When In substituting for Cr (site 2 of 2) in TiCrN2 (P-3m1) (1 in 12) is calculated with PBEsol (remark: not the ground state), the substitution energy E_sub is 2.43 eV. We ran r²SCAN on the Hf_W defect in tetragonal WO3 (P4/ncc, No. 130) (1 of 8 replaced) (remark: doubtful: the cell isn't fully relaxed) and found that its substitution energy E_sub is 0.22 eV. When the P_S defect (site 1 of 4) in Mo1 S2 Se2 Sn1 (P1, No. 1) (1 of 12 replaced) is calculated with LDA (remark: doubtful: it includes the strain energy of another functional's geometry), the substitution energy E_sub is 0.29 eV. When Sn substituting for Sb (site 3 of 3) in Sr2Pd3CuSb4 (P-4m2) (1 in 16) is calculated with PET-OMAD-S (machine-learned potential), the substitution energy E_sub is 0.29 eV. When B substituting for Si (site 3 of 9) in Sn7Si9 (Cm) (1 in 27) is calculated with PBEsol (remark: doubtful), the substitution energy E_sub is 0.67 eV. When the B_N defect in Hf3 N1 Zn3 (Fd-3m, No. 227) (1 of 4 replaced) is calculated with N12 (remark: doubtful: it includes the strain energy of another functional's geometry), the substitution energy E_sub is 2.14 eV. We ran PET-OMat-S (machine-learned potential) on the Ti_Eu defect in Eu1 I4 La1 (C2/c, No. 15) (1 of 4 replaced) and found that its substitution energy E_sub is 3.62 eV. We ran HSE06 on the Au_Co defect in Co2 Si2 Zr1 (I4/mmm, No. 139) (1 of 10 replaced) (remark: doubtful: it includes the strain energy of another functional's geometry) and found that its substitution energy E_sub is 1.48 eV. We ran r²SCAN on the Gd_Sc defect in wolframite-type ScNbO4 (P2/c, No. 13) (1 of 4 replaced) and found that its substitution energy E_sub is 0.30 eV. When the B_C defect in C1 N2 O2 Yb2 (P-3m1, No. 164) (1 of 4 replaced) is calculated with PBEsol (remark: doubtful: the run may have ended in a false, metastable or unconverged electronic or spin state), the substitution energy E_sub is 0.57 eV. When the Cu_Rh defect in Co2 Nb1 Rh1 (P4/mmm, No. 123) (1 of 8 replaced) is calculated with SevenNet-0 (machine-learned potential), the substitution energy E_sub is 0.88 eV. We ran r²SCAN on the Rh_Co defect in Co1 Ir7 (Fm-3m, No. 225) (1 of 4 replaced) (remark: doubtful) and found that its substitution energy E_sub is 0.18 eV. We ran optB88-vdW on the Ga_Zn defect in C2 Nb4 P1 Zn1 (P-6m2, No. 187) (1 of 4 replaced) (remark: doubtful: it includes the strain energy of another functional's geometry) and found that its substitution energy E_sub is -0.63 eV. When Ba substituting for Sr (site 3 of 3) in SrSiO3 (P-1) (1 in 6) is calculated with SevenNet-l3i5 (machine-learned potential), the substitution energy E_sub is 0.04 eV. When the Fe_Cr defect (site 2 of 2) in Cr4 Mg1 S8 (R-3m, No. 166) (1 of 8 replaced) is calculated with r2SCAN+rVV10, the substitution energy E_sub is 1.34 eV. When the Ge_Pd defect in Pd2 Ti1 (I4/mmm, No. 139) (1 of 18 replaced) is calculated with HSE06, the substitution energy E_sub is -0.60 eV. When the Re_Lu defect in Lu1 O4 V1 (C2/c, No. 15) (1 of 4 replaced) is calculated with HSE06, the substitution energy E_sub is 8.62 eV. We ran PBEsol on the Zr_Nb defect in C3 Hf2 Nb1 (P-3m1, No. 164) (1 of 4 replaced) and found that its substitution energy E_sub is -0.56 eV. When the Zn_Si defect in B20 RuSi (1 of 16 replaced) is calculated with r²SCAN, the substitution energy E_sub is 1.43 eV. We ran PBEsol on the Al_Zn defect (site 1 of 3) in Ca2 Pd1 Si3 Zn4 (P-4m2, No. 115) (1 of 12 replaced) (remark: doubtful: it relaxed to a cell whose proportions differ from the given one's by over 8%) and found that its substitution energy E_sub is 0.01 eV. When the Bi_Te defect in ordered HfS1.75Te0.25 (Pm, No. 6) (1 of 4 replaced) is calculated with PET-MAD-S 1.6 (machine-learned potential) (remark: doubtful: it includes the strain energy of another functional's geometry), the substitution energy E_sub is 1.79 eV. We ran HSE06 on the Sb_Te defect in ordered PbS0.25Se0.5Te0.25 (P2/m, No. 10) (1 of 4 replaced) (remark: doubtful: it includes the strain energy of another functional's geometry) and found that its substitution energy E_sub is 1.61 eV. We ran HSE06 on V substituting for Mo in NbMoAlC (P63mc) (1 in 8) and found that its substitution energy E_sub is -0.90 eV. We ran HSE06 on the P_C defect (next to 2 Mo, 1 Ti and 3 Zr) in C4 Mo1 Ti1 Zr2 (P-1, No. 2) (1 of 16 replaced) and found that its substitution energy E_sub is 0.09 eV. When Bi substituting for Sn in Zn2SnSiN4 (I-4) (1 in 5) is calculated with HSE06, the substitution energy E_sub is 3.09 eV. When the Sb_Sn defect in Ga2 Sn1 Ti5 (Fmmm, No. 69) (1 of 4 replaced) is calculated with LDA (remark: doubtful: it includes the strain energy of another functional's geometry), the substitution energy E_sub is -0.66 eV. We ran mBEEF on the Sc_Y defect in Rh1 Y1 Zn4 (F-43m, No. 216) (1 of 4 replaced) (remark: doubtful: it includes the strain energy of another functional's geometry) and found that its substitution energy E_sub is 0.04 eV. We ran PET-OMat-S+D3(BJ) (machine-learned potential) on the Sb_Sn defect in Hf1 S4 Sn1 (C2/m, No. 12) (1 of 6 replaced) and found that its substitution energy E_sub is 0.67 eV. When the As_Sb defect in In1 Mg2 N4 Sb1 (Pmn2_1, No. 31) (1 of 4 replaced) is calculated with vdW-DF2 (remark: doubtful: it includes the strain energy of another functional's geometry), the substitution energy E_sub is -0.03 eV. When the Ge_Si defect (4-fold site) in Ir1 Ni1 Si4 (R-3m, No. 166) (1 of 16 replaced) is calculated with OFR2 (remark: doubtful: it includes the strain energy of another functional's geometry), the substitution energy E_sub is 0.58 eV. We ran r²SCAN on the P_Sb defect in Fr1 Mn1 Sb1 (P4/nmm, No. 129) (1 of 8 replaced) and found that its substitution energy E_sub is -0.21 eV. When In substituting for Mo in Mo3S4 (R-3) (1 in 12) is calculated with WC (remark: doubtful: it includes the strain energy of another functional's geometry), the substitution energy E_sub is 2.86 eV.